Relaxed structures from a DFT study of these cases:
- a layer of atomic F on the Si-terminated C49-TiSi2(021) surface; axes a < c < b, 9.8 F atoms/nm²
- subsurface interstitial F under the Si-terminated C49-TiSi2(021) surface; axes a < c < b
- inward diffusion of F at the Si-terminated C49-TiSi2(021) surface; axes a < c < b
- outward diffusion of F at the Si-terminated C49-TiSi2(021) surface; axes a < c < b
- the transition state for diffusion of F into the Si-terminated C49-TiSi2(021) surface; axes a < c < b

They can include metastable forms, forms that only their symmetry keeps from distorting, and reference structures, such as a clean host or a free molecule. Many lattices were held, and may come from another functional. Learned potentials proposed many of the starting structures, and made any amorphous part.

A slab (8 F, 48 Si and 24 Ti atoms), relaxed in rev-vdW-DF2 with the first 24 atoms held:
80
Lattice="9.3262 0 0 -3.2944 8.7249 0 0 0 25.3" pbc="T T F"
Si 5.663 0.383 5.5
Si 7.674 3.291 5.5
Si 0.358 6.2 5.5
Si 3.088 2.163 5.871
Si 5.099 5.072 5.871
Si -2.217 7.98 5.871
Ti 8.273 0.728 6.526
Ti 0.958 3.636 6.526
Ti 2.968 6.545 6.526
Ti 5.544 2.615 6.798
Ti -1.771 5.523 6.798
Ti 0.239 8.431 6.798
Si 1.403 1.179 7.454
Si 3.414 4.087 7.454
Si 5.425 6.996 7.454
Si 6.144 0.051 7.824
Si 8.154 2.959 7.824
Si 0.839 5.868 7.824
Si 4.296 1.328 8.66
Si 6.307 4.237 8.66
Si -1.009 7.145 8.66
Si 9.037 0.2 9.031
Si 1.721 3.109 9.031
Si 3.732 6.017 9.031
Ti 6.911 1.668 9.706
Ti -0.4 4.575 9.706
Ti 1.607 7.485 9.708
Ti 2.178 0.645 10.004
Ti 4.186 3.554 10.005
Ti 6.197 6.461 10.004
Si 0.047 2.116 10.634
Si 2.058 5.024 10.639
Si 4.064 7.934 10.627
Si 4.767 1 10.992
Si 6.783 3.905 10.988
Si -0.529 6.817 10.992
Si 2.919 2.284 11.831
Si 4.938 5.175 11.84
Si -2.363 8.084 11.847
Si 7.671 1.146 12.226
Si 0.362 4.048 12.239
Si 2.363 6.96 12.235
Ti -1.761 5.505 12.842
Ti 5.538 2.617 12.851
Ti 0.246 8.438 12.875
Ti 0.818 1.59 13.146
Ti 4.834 7.399 13.114
Ti 2.814 4.5 13.176
Si 5.991 0.159 13.808
Si 8.012 3.053 13.815
Si 0.697 5.96 13.821
Si 3.39 1.964 14.144
Si 5.463 4.84 14.161
Si -1.837 7.675 14.168
Si 8.952 0.214 14.986
Si 3.661 6.163 15.048
Si 1.598 3.132 15.199
Si 6.243 2.138 15.431
Si -1.015 4.979 15.494
Si 0.996 7.91 15.498
Ti 2.124 0.64 15.912
Ti 4.138 3.633 15.912
Ti 6.165 6.449 15.974
Ti 1.509 5.457 16.237
Ti -0.641 2.382 16.265
Ti 3.537 8.446 16.256
Si 4.522 1.19 16.9
Si 6.692 3.968 17.036
Si -0.601 6.843 17.052
Si -2.896 8.509 17.595
F 8.114 0.801 17.707
F 3.228 4.8 17.659
Si 4.586 6.038 17.853
F 3.35 7.244 18.054
Si 4.8 0.924 19.206
F -2.818 8.407 19.217
F 4.836 5.683 19.4
F 1.057 8.197 19.714
F 6.272 1.191 19.772
F 3.841 1.992 19.92

A slab (8 F, 48 Si and 24 Ti atoms), relaxed in rev-vdW-DF2 with the first 24 atoms held:
80
Lattice="9.3262 0 0 -3.2944 8.7249 0 0 0 25.3" pbc="T T F"
Si 5.663 0.383 5.5
Si 7.674 3.291 5.5
Si 0.358 6.2 5.5
Si 3.088 2.163 5.871
Si 5.099 5.072 5.871
Si -2.217 7.98 5.871
Ti 8.273 0.728 6.526
Ti 0.958 3.636 6.526
Ti 2.968 6.545 6.526
Ti 5.544 2.615 6.798
Ti -1.771 5.523 6.798
Ti 0.239 8.431 6.798
Si 1.403 1.179 7.454
Si 3.414 4.087 7.454
Si 5.425 6.996 7.454
Si 6.144 0.051 7.824
Si 8.154 2.959 7.824
Si 0.839 5.868 7.824
Si 4.296 1.328 8.66
Si 6.307 4.237 8.66
Si -1.009 7.145 8.66
Si 9.037 0.2 9.031
Si 1.721 3.109 9.031
Si 3.732 6.017 9.031
Ti 6.911 1.671 9.702
Ti -0.399 4.579 9.701
Ti 1.606 7.479 9.7
Ti 2.167 0.644 10.014
Ti 4.184 3.554 9.998
Ti 6.199 6.472 10.017
Si 0.053 2.119 10.633
Si 2.06 5.019 10.634
Si 4.067 7.929 10.63
Si 4.765 0.988 10.981
Si 6.789 3.919 10.984
Si -0.528 6.812 10.988
Si 2.937 2.276 11.847
Si 4.947 5.173 11.86
Si -2.354 8.086 11.902
Si 7.681 1.141 12.233
Si 0.369 4.053 12.228
Si 2.364 6.944 12.216
Ti 5.524 2.618 12.801
Ti -1.75 5.53 12.864
Ti 0.222 8.42 12.857
Ti 0.843 1.617 13.145
Ti 4.834 7.394 13.13
Ti 2.818 4.486 13.164
Si 5.96 0.158 13.741
Si 7.993 3.067 13.755
Si 0.696 5.964 13.831
Si 3.443 1.927 14.185
Si 5.51 4.788 14.183
Si -1.951 7.8 14.231
Si 3.71 6.078 15.035
F 8.426 0.452 15.177
Si 1.636 3.138 15.17
Si 6.2 2.127 15.37
Si 0.986 7.955 15.394
Si -0.957 4.965 15.479
Ti 4.187 3.581 15.991
Ti 2.215 0.68 16.057
Ti -0.657 2.37 16.126
Ti 6.228 6.349 16.086
Ti 3.442 8.335 16.191
Ti 1.574 5.489 16.292
Si 9.14 0.013 17.03
Si 4.746 1.083 16.985
Si 6.73 3.834 16.994
Si -0.494 6.901 16.973
Si 4.399 5.574 17.665
F 2.942 6.68 17.74
F 1.912 1.727 18.103
Si 2.839 3.148 18.051
F 1.494 4.231 18.134
Si -2.352 6.53 18.466
F 4.493 5.568 19.301
F -2.667 7.908 19.311
F 3.294 3.129 19.595
F -1.961 5.514 19.654

A slab (8 F, 48 Si and 24 Ti atoms), relaxed in rev-vdW-DF2 with the first 24 atoms held:
80
Lattice="9.3262 0 0 -3.2944 8.7249 0 0 0 25.3" pbc="T T F"
Si 5.663 0.383 5.5
Si 7.674 3.291 5.5
Si 0.358 6.2 5.5
Si 3.088 2.163 5.871
Si 5.099 5.072 5.871
Si -2.217 7.98 5.871
Ti 8.273 0.728 6.526
Ti 0.958 3.636 6.526
Ti 2.968 6.545 6.526
Ti 5.544 2.615 6.798
Ti -1.771 5.523 6.798
Ti 0.239 8.431 6.798
Si 1.403 1.179 7.454
Si 3.414 4.087 7.454
Si 5.425 6.996 7.454
Si 6.144 0.051 7.824
Si 8.154 2.959 7.824
Si 0.839 5.868 7.824
Si 4.296 1.328 8.66
Si 6.307 4.237 8.66
Si -1.009 7.145 8.66
Si 9.037 0.2 9.031
Si 1.721 3.109 9.031
Si 3.732 6.017 9.031
Ti 6.911 1.67 9.703
Ti -0.402 4.58 9.703
Ti 1.606 7.48 9.696
Ti 2.171 0.647 10.006
Ti 4.182 3.555 10
Ti 6.198 6.47 10.012
Si 0.053 2.121 10.634
Si 2.057 5.021 10.638
Si 4.065 7.928 10.63
Si 4.768 0.986 10.985
Si 6.788 3.915 10.988
Si -0.525 6.812 10.988
Si 2.942 2.271 11.854
Si 4.938 5.174 11.85
Si -2.356 8.091 11.876
Si 7.672 1.144 12.233
Si 0.363 4.051 12.239
Si 2.361 6.952 12.227
Ti 5.52 2.615 12.809
Ti -1.748 5.524 12.868
Ti 0.225 8.426 12.856
Ti 0.837 1.609 13.136
Ti 4.84 7.414 13.119
Ti 2.8 4.49 13.166
Si 5.946 0.155 13.76
Si 8.001 3.043 13.782
Si 0.688 5.971 13.841
Si 3.424 1.931 14.201
Si 5.496 4.78 14.163
Si -1.944 7.816 14.186
Si 3.692 6.108 14.992
F 8.369 0.415 15.116
Si 1.586 3.139 15.159
Si 6.17 2.136 15.413
Si 0.97 7.961 15.442
Si -0.971 4.919 15.503
Ti 6.23 6.385 15.914
Ti 4.18 3.61 15.983
Ti 2.158 0.677 16.055
Ti -0.678 2.168 16.172
Ti 3.498 8.369 16.226
Ti 1.584 5.501 16.279
Si -0.587 6.868 16.93
Si 4.719 1.08 17.023
Si 6.756 3.867 17.021
Si 5.951 8.509 17.499
Si 4.417 5.686 17.58
F 2.936 6.74 17.717
F 1.787 1.922 18.027
Si 2.817 3.267 18.053
F 1.508 4.395 18.157
Si -1.751 7.591 18.897
F 4.605 5.655 19.188
F 3.258 3.196 19.595
F -0.803 8.54 19.8
F -2.055 6.33 19.857
